Calculated properties

Sc2Mn2Ga2C (No. 12), biaxial ε∥ = -1.6%, (001) plane / SOGGA / calculated band gap 0.00 eV
Y2Co5P2 (P4/mmm), +3% biaxial strain in the (001) plane / DFT-PBEsol / volume 14.0 Å³ per atom
Mn2Ag2AsS6 (No. 12), C2/m chemical order, 67% hetero-pairs / hybrid DFT (HSE06) (remark: not the ground state) / calculated band gap 0.00 eV
CS2 (No. 136), at 0.5 gigapascals / r²SCAN+rVV10 / volume 24.7 Å³ per atom